Computed values

NbP (space group P6_3/mmc, hexagonal) (wurtzite-type initial configuration) was studied in PET-OMat-S (machine-learned potential), where its structural energy difference relative to the I41md form equals 431.4 meV per atom.